Calculated properties

GGA-PBEsol predicts that an isolated sheet of Sn₃S₄Se₂ (+0.5% biaxial strain in its plane) (remark: doubtful) has a conduction band minimum below the vacuum level of 5.15 eV. HSE06@PBE predicts that a sheet of ZrSnS4 (+3% uniaxial strain in its plane, at right angles to a shortest lattice vector) has a conduction band minimum below the vacuum level of 6.08 eV. GGA-PBE gives an isolated sheet of GST124 (GeSb₂Te₄) (+2% uniaxial strain along a shortest lattice vector) (remark: doubtful) a conduction band minimum below the vacuum level of 4.39 eV. GGA-PBE gives an isolated sheet of tungsten diselenide (WSe₂) a conduction band minimum below the vacuum level of 3.55 eV.